DFT results

Calculations on InGa2Al3As6 (indium gallium aluminum arsenide) (space group Pm, #6) (+1.5% [010]/[001] shear strain) with DFT (PBEsol) yield an energy relative to the unstrained cell of 0.543 meV/atom and a shear stress of 0.497 GPa.
With MACE-MPA-0 (machine-learned potential), we obtain for rutile-type IrO2 (under biaxial strain of +0.75% in the (001) plane) an energy relative to the unstrained cell of 1.459 meV/atom and a mean in-plane stress, positive in tension of 2.763 GPa.
Calculations on ordered Al0.5Ga1.5O3 (space group R3, #146) (+2% biaxial strain parallel to (0001), zero out-of-plane strain) with PET-OMAD-S (machine-learned potential) yield an energy relative to the unstrained cell of 12.48 meV/atom and a mean in-plane stress, positive in tension of 10.09 GPa.
Calculations on K2TaNbO6 (space group P4mm) (-0.8% biaxial strain in the (001) plane) with PET-MAD-S 1.6+D3(BJ) (machine-learned potential) yield an energy relative to the unstrained cell of 1.806 meV/atom and a mean in-plane stress, positive in tension of -2.840 GPa.